rhombohedral GaCu2Ba (11-20) surface in #166, 8.7 Å film | SevenNet-l3i5 (machine-learned potential) | surface energy σ: 0.6 J m-2